Simulation summary

formula & space group & case & theory & result \\
\hline
hexagonal intermetallic TlBi$_2$ & P6/mmm, no. 191 & - & PBEsol+SOC & atomic volume 31.0 A^3/atom \\
tetragonal barium lutetium sulfide Ba$_3$Lu$_2$S$_6$ & I4/mmm, no. 139 & - & r2SCAN meta-GGA & formation energy per atom -2.36 eV/atom \\
YRu2GaC & Cmcm & - & PET-OMat-S (machine-learned potential) & K$_0$ 151 GPa \\
trigonal Ga$_3$Al$_3$P$_4$N$_2$ & P3m1, no. 156 & -1.2% isotropic strain within the (11$\bar{2}$0) plane & HSE06 hybrid DFT & out-of-plane strain normal to (11$\bar{2}$0) 0.828 % \\